Compound	Space group	Method	Remark	Formation energy [eV/atom]
trigonal Ti<sub>3</sub>V<sub>3</sub>C<sub>2</sub>N<sub>4</sub>	P3m1	r2SCAN+SOC	-	-1.3
monoclinic Ti<sub>2</sub>SiGe<sub>3</sub>	Cm	LDA	doubtful: it includes the strain energy of another functional's geometry	-0.4
In2H2O2SeS	Pm	r2SCAN+D3(BJ)-ATM	doubtful: it includes the strain energy of another functional's geometry	-1.1
orthorhombic CsAg<sub>2</sub>Bi	Pmmn	PET-MAD-S 1.6 (machine-learned potential)	-	-0.2
KMg4SbBi2	P4/mmm	GGA-PBEsol	-	-0.4
rhombohedral CaMgSn<sub>2</sub>O<sub>6</sub>	R3	r²SCAN	-	-2.4
orthorhombic YSc<sub>2</sub>GaN<sub>4</sub>	Pmm2	HSE	-	-1.3
Rh2CuTi3	Cmmm	PET-OMat-S (machine-learned potential)	-	-0.5
monoclinic AuGeSeS<sub>2</sub>	C2/m	optB88-vdW	-	-0.2
tetragonal Ti<sub>4</sub>TaCo<sub>5</sub>	P4/mmm	GGA-PBEsol	-	-0.4
tetragonal ZnInAlS<sub>4</sub>	I-4	rev-vdW-DF2	-	-0.9
monoclinic Mg<sub>3</sub>PCl<sub>3</sub>	Pm	SCAN	-	-1.6